First-principles data

the reaction Ru(cymene)(chd)* → Ru(cyclo[C(CH(CH3)2)CHCHC(CH2)CHCH])(chd)* + H* on Ru(0001) precovered with 10.1 H per nm², 1.59 nm² cell, chd: 1,3-cyclohexadiene, cymene: p-cymene
functional: RPBE//rev-vdW-DF2
remark: the search may have missed a lower arrangement of the layer; any barrier to entering the layer is left out
energy of the transition state relative to the gas-phase reactant: 1.84 eV

the reaction Al(CH3CH(CH2)CH3)2* + RhCl3* → Al(CH3CH(CH2)CH3)2Cl* + RhCl2* on Al/Rh-terminated RhAl(110)
functional: optB88-vdW//rev-vdW-DF2
remark: this method puts whole depositions too far uphill; an adsorbate has partly split
reaction energy (each species adsorbed separately): -0.88 eV